Computed values

When adsorbed cyclopentadiene (C5H6) on Ir(111) is calculated with rev-vdW-DF2, the shortest adsorbate-to-substrate C–Ir bond distance is 2.13 angstrom and the max. C-C bond length (adsorbate) is 1.53 angstrom.